Calculated properties

the aqueous equilibrium [MnF(H2O)5]⁺ ⇌ [MnF(OH)(H2O)4] + H⁺ was studied in r2SCAN-D4/SMD//B3LYP-D4 with 12 explicit outer waters (remark: the same calculation in ωB97M-V/SMD missed its lab check; the method's mean absolute error on like measurements is 2.6 log units), where its acidity constant pK_a at 25 °C equals 7.3.
Within ωB97M-V/SMD//B3LYP-D4 with 12 explicit outer waters, the aqueous equilibrium [Ir(OH)2(H2O)4]⁺ ⇌ [Ir(OH)3(H2O)3] + H⁺ (remark: this method missed its lab check; the method's mean absolute error on like measurements is 1.6 log units) is found to have an acidity constant pK_a at 25 °C of 5.4 and a standard reaction Gibbs energy at 25 °C of 30.6 kJ mol⁻¹.
the deprotonation of [TiO(H2O)5]²⁺ in water to give [Ti(OH)3(H2O)3]⁺ and H⁺ was studied in PBE0-D3(BJ)/SMD//B3LYP-D4 with 12 explicit outer waters (remark: the same calculation in ωB97M-V/SMD missed its lab check; the method's mean absolute error on like measurements is 2.2 log units), where its acidity constant pK_a at 25 °C equals -0.7.
the acid ionization of [In(H2O)6]³⁺ in water to H⁺ and the conjugate base [In(OH)(H2O)5]²⁺ was studied in ωB97M-V/SMD//B3LYP-D4 with 12 explicit outer waters plus a DLPNO-CCSD(T) correction found without them (remark: the same calculation in ωB97M-V/SMD missed its lab check; the method's mean absolute error on like measurements is 1.9 log units), where its acidity constant pK_a at 25 °C equals 2.5.
the aqueous deprotonation reaction [BiF2(H2O)5]⁺ → [BiF2(OH)(H2O)2] + H⁺ + 2 H2O was studied in ωB97M-V/SMD//B3LYP-D4 with 12 explicit outer waters plus a DLPNO-CCSD(T) correction found without them (remark: the same calculation in ωB97M-V/SMD missed its lab check; the method's mean absolute error on like measurements is 1.9 log units), where its acidity constant pK_a at 25 °C equals 1.3.
Within r2SCAN-D4/SMD//B3LYP-D4 with 12 explicit outer waters, the acid dissociation [Au(NH3)(H2O)]⁺ ⇌ [Au(NH3)(OH)] + H⁺ in water (remark: the same calculation in ωB97M-V/SMD missed its lab check; the method's mean absolute error on like measurements is 2.6 log units; a structure keeps a stray imaginary mode) is found to have an acidity constant pK_a at 25 °C of 0.9.
the conversion of [Si(C3H3O4)(OH)3(H2O)] to [Si(C3H2O4)(OH)3]⁻ in water by H⁺ dissociation coupled with H2O elimination (ligand, in any protonation state: malonate) was studied in PBE0-D3(BJ)/SMD//B3LYP-D4 with 12 explicit outer waters (remark: the same calculation in ωB97M-V/SMD missed its lab check; the method's mean absolute error on like measurements is 2.2 log units), where its acidity constant pK_a at 25 °C equals -1.2.
the aqueous equilibrium [Ti(OH)2(H2O)4]⁺ ⇌ [Ti(OH)3(H2O)3] + H⁺ was studied in PBE0-D3(BJ)/SMD//B3LYP-D4 with no outer waters and a literature proton hydration energy (remark: the same calculation in ωB97M-V/SMD missed its lab check; the method's mean absolute error on like measurements is 4.1 log units), where its acidity constant pK_a at 25 °C equals 9.9.
the aqueous equilibrium [TeOF3(OH)2]⁻ ⇌ [TeO2F3(OH)]²⁻ + H⁺ was studied in r2SCAN-D4/SMD//B3LYP-D4 with 12 explicit outer waters (remark: the same calculation in ωB97M-V/SMD missed its lab check; the method's mean absolute error on like measurements is 2.6 log units), where its acidity constant pK_a at 25 °C equals 6.2.
the acid dissociation [Al(C2O4)(H2O)4]⁺ ⇌ [Al(C2O4)(OH)(H2O)3] + H⁺ in water (ligand, in any protonation state: oxalate) was studied in r2SCAN-D4/SMD//B3LYP-D4 with 12 explicit outer waters (remark: the same calculation in ωB97M-V/SMD missed its lab check; the method's mean absolute error on like measurements is 2.6 log units), where its acidity constant pK_a at 25 °C equals 6.9.
the deprotonation of [Pd(OH)2(H2O)4]²⁺ in water to give [Pd(OH)3(H2O)3]⁺ and H⁺ was studied in ωB97M-V/SMD//B3LYP-D4 with 12 explicit outer waters (remark: this method missed its lab check; the method's mean absolute error on like measurements is 1.6 log units; a structure keeps a stray imaginary mode), where its acidity constant pK_a at 25 °C equals -0.6 and its standard reaction Gibbs energy at 25 °C equals -3.5 kJ mol⁻¹.
[Ge(HO2)(OH)4]⁻ + H2O = [Ge(HO2)(OH)5]²⁻ + H⁺ (aqueous) (ligand, in any protonation state: peroxide) was studied in ωB97M-V/SMD//B3LYP-D4 with 12 explicit outer waters (remark: this method missed its lab check; the method's mean absolute error on like measurements is 1.6 log units), where its acidity constant pK_a at 25 °C equals 9.4 and its standard reaction Gibbs energy at 25 °C equals 53.5 kJ mol⁻¹.
C4H5O5⁻ = C4H4O5²⁻ + H⁺ in water (ligand, in any protonation state: L-malate) was studied in PBE0-D3(BJ)/SMD//B3LYP-D4 with no outer waters and a literature proton hydration energy (remark: the same calculation in ωB97M-V/SMD missed its lab check; the method's mean absolute error on like measurements is 3.8 log units), where its acidity constant pK_a at 25 °C equals 12.5.
Within DLPNO-CCSD(T)/CBS//B3LYP-D4 plus ωB97M-V/SMD solvation with no outer waters and a literature proton hydration energy, the aqueous equilibrium C6H15NO3 ⇌ C6H14NO3⁻ + H⁺ (ligand, in any protonation state: triethanolamine) (remark: the same calculation in ωB97M-V/SMD missed its lab check; the method's mean absolute error on like measurements is 3.2 log units) is found to have an acidity constant pK_a at 25 °C of 22.0.
the deprotonation of [Al(C3H3O4)(H2O)4]²⁺ in water to give [Al(C3H2O4)(H2O)4]⁺ and H⁺ (ligand, in any protonation state: malonate) was studied in ωB97M-V/SMD//B3LYP-D4 with 12 explicit outer waters plus a DLPNO-CCSD(T) correction found without them (remark: the same calculation in ωB97M-V/SMD missed its lab check; the method's mean absolute error on like measurements is 1.9 log units), where its acidity constant pK_a at 25 °C equals -2.3.
the aqueous equilibrium [MoO2(HPO4)(OH)(H2O)2]⁻ ⇌ [MoO2(PO4)(OH)(H2O)]²⁻ + H2O + H⁺ (ligand, in any protonation state: phosphate) was studied in ωB97M-V/SMD//B3LYP-D4 with 12 explicit outer waters plus a DLPNO-CCSD(T) correction found without them (remark: the same calculation in ωB97M-V/SMD missed its lab check; the method's mean absolute error on like measurements is 1.9 log units), where its acidity constant pK_a at 25 °C equals 6.8.
Within r2SCAN-D4/SMD//B3LYP-D4 with no outer waters and a literature proton hydration energy, the acid ionization of [Fe(C3H4N2)(H2O)5]³⁺ in water to H⁺ and the conjugate base [Fe(C3H4N2)(OH)(H2O)4]²⁺ (ligand, in any protonation state: imidazole) (remark: the same calculation in ωB97M-V/SMD missed its lab check; the method's mean absolute error on like measurements is 4.0 log units) is found to have an acidity constant pK_a at 25 °C of -7.2.
Within ωB97M-V/SMD//B3LYP-D4 with no outer waters and a literature proton hydration energy, the aqueous equilibrium [Zn(SO4)(H2O)5] ⇌ [Zn(SO4)(OH)(H2O)4]⁻ + H⁺ (ligand, in any protonation state: sulfate) (remark: this method missed its lab check; the method's mean absolute error on like measurements is 4.1 log units) is found to have an acidity constant pK_a at 25 °C of 10.2 and a standard reaction Gibbs energy at 25 °C of 58.1 kJ mol⁻¹.
[Ta(C2H3O2)(OH)4(H2O)] = [Ta(C2H3O2)(OH)5]⁻ + H⁺ in aqueous solution (ligand, in any protonation state: acetate) was studied in ωB97M-V/SMD//B3LYP-D4 with no outer waters and a literature proton hydration energy (remark: this method missed its lab check; the method's mean absolute error on like measurements is 4.1 log units), where its acidity constant pK_a at 25 °C equals 4.7 and its standard reaction Gibbs energy at 25 °C equals 26.9 kJ mol⁻¹.
HNCS(aq) ⇌ H⁺(aq) + NCS⁻(aq) (ligand, in any protonation state: thiocyanate) was studied in PBE0-D3(BJ)/SMD//B3LYP-D4 with 12 explicit outer waters (remark: the method's mean absolute error on like measurements is 1.6 log units; a structure keeps a stray imaginary mode), where its acidity constant pK_a at 25 °C equals -2.8.
the aqueous equilibrium [Ag(C6H5N3)(H2O)3]⁺ ⇌ [Ag(C6H4N3)(H2O)] + 2 H2O + H⁺ (ligand, in any protonation state: benzotriazole) was studied in LC-ωPBE-D3(BJ)/SMD//B3LYP-D4 with no outer waters and a literature proton hydration energy (remark: the same calculation in ωB97M-V/SMD missed its lab check; the method's mean absolute error on like measurements is 4.1 log units; a structure keeps a stray imaginary mode), where its acidity constant pK_a at 25 °C equals 2.2.
the deprotonation of [Ir(OH)2(H2O)4]²⁺ in water to give [Ir(OH)3(H2O)3]⁺ and H⁺ was studied in LC-ωPBE-D3(BJ)/SMD//B3LYP-D4 with no outer waters and a literature proton hydration energy (remark: the same calculation in ωB97M-V/SMD missed its lab check; the method's mean absolute error on like measurements is 4.1 log units), where its acidity constant pK_a at 25 °C equals -1.2.
Within r2SCAN-D4/SMD//B3LYP-D4 with no outer waters and a literature proton hydration energy, C5H11NO2S(aq) ⇌ H⁺(aq) + C5H10NO2S⁻(aq) (ligand, in any protonation state: L-methioninate) (remark: the same calculation in ωB97M-V/SMD missed its lab check; the method's mean absolute error on like measurements is 3.4 log units) is found to have an acidity constant pK_a at 25 °C of 11.5.
Within PBE0-D3(BJ)/SMD//B3LYP-D4 with 12 explicit outer waters, the acid dissociation [Zn(C6H5O2)(H2O)4]⁺ ⇌ [Zn(C6H4O2)(H2O)4] + H⁺ in water (ligand, in any protonation state: catecholate) (remark: the same calculation in ωB97M-V/SMD missed its lab check; the method's mean absolute error on like measurements is 2.2 log units) is found to have an acidity constant pK_a at 25 °C of 7.4.